First-principles data

CdZrCu4 (F-43m) by MS-PBEl -> electronic DOS in a window of about ±0.2 eV centered on the Fermi energy 0.195 states/eV per atom
Ir3Al5 (P2/m, No. 10) by PBEsol -> bulk elastic modulus 131 GPa
Pt2ZnCu5 (I4/mmm, No. 139) by PET-OMAD-S (machine-learned potential) -> isotropic shear modulus μ (Hill approximation) 60.90 GPa, Young's modulus (Voigt–Reuss–Hill average) 164.4 GPa, C11 285.2 GPa, C12 110.0 GPa, C13 155.3 GPa, C33 232.3 GPa
CaMnSi2O6 (R-3, No. 148) by PBEsol -> maximum local spin moment 4.323 μB
Mg3CdTe3S (R3m, No. 160) by rSCAN -> heat of formation -1.03 eV per atom
CaLaNi2Si4 (Amm2), at 2 GPa by r2SCAN (remark: without LO-TO splitting) -> highest phonon wavenumber at q = 0 (without LO–TO splitting) 401 cm^-1
MgCdS2 (P3m1) by MACE-MPA-0 (machine-learned potential) -> heat of formation -1.03 eV per atom
Ba2SrAs2 (P-3m1, No. 164), biaxial ε∥ = -0.75%, (0001) plane by PET-OMAD-S (machine-learned potential) -> strain energy 0.834 meV atom⁻¹, mean in-plane stress σ∥ (positive = tensile) -0.534 GPa
PtGe2 (Fm-3m, No. 225) by HSE12s+SOC -> theoretical energy band gap 0.00 eV [experimental value: PtGe2 (Pnnm): band gap 0 eV (metallic, no gap)]
Ba2Rh2Si3Ge3 (C2, No. 5), -1.5% [001] uniaxial strain by PBEsol -> lowest ω_opt(Γ) (< 0 if imaginary) 85.80 cm^-1
zircon-type LuVO4 by HISS -> ω_max(Γ) of the simulation cell 978.1 cm^-1
Sc3SeP2 (Immm, No. 71) by PBEsol -> heat of formation -1.67 eV per atom